First-principles data

- chalcopyrite AgAlTe2, temperature: 300, mass of: Ag, mass: 63.5: Boltzmann equation in r²SCAN, with Ag's mass set to 63.5 directionally averaged κ_L at 300 K from the r2SCAN phonon BTE with one element's mass altered 2.35 W m-1 K-1, largest eigenvalue of κ_lat (r2SCAN, phonon BTE, T = 300 K, one element's mass altered) 2.43 W m-1 K-1, minimum over directions of the lattice thermal conductivity κ_l at 300 K from r2SCAN Boltzmann transport with mass substitution on one element 2.17 W m-1 K-1, lattice thermal conductivity anisotropy κ_max/κ_min at 300 K with one element's mass changed (BTE, r2SCAN) 1.12, r2SCAN BTE isotope-pure κ_ph at T = 300 K, averaged over directions, with one element assigned a different mass 2.36 W m-1 K-1, average phonon linewidth-to-frequency ratio at 300 K from the r2SCAN Boltzmann transport equation with the mass of one element modified 2.10 %